AM05+SOC run on gamma′-Co₄N, [001] axis strained uniaxially by -1% finished: net magnetic moment μ = 1.2 μ_B/atom
r²SCANh run on Na2UF6 (Immm) finished: net magnetic moment μ = 0.2 μ_B/atom